Calculated properties

With hybrid DFT (HSE06), we obtain for a nearest-neighbor N$_{O}$–F$_{O}$ pair in monoclinic HfO$_{2}$ [P2$_{1}$/c] (charge -1, spin 1/2, on the O site with 4 Hf at a mean 2.20 Å and the O site with 3 Hf at a mean 2.08 Å, about C1 symmetry, nucleus: Hf with 7 O at 2.05 to 2.23 Å, 3.38 Å from the atom with the most spin) (remark: hardly checked against measurements for such a metal; the orbital term is left out, and may be large; the isotropic part lacks core polarization) a ¹⁷⁷Hf isotropic hyperfine parameter a$_{iso}$ of 17.7 MHz and a ¹⁷⁷Hf anisotropic hyperfine parameter b (A∥ = a + 2b) of -0.97 MHz.